orthorhombic ordered CsAuI2.5Br0.5 (Fmm2, #42)
functional: PBEsol
remark: doubtful
energy of mixing from CsAuBr3 and CsAuI3 in the I4/mmm structure: 0.086 meV/atom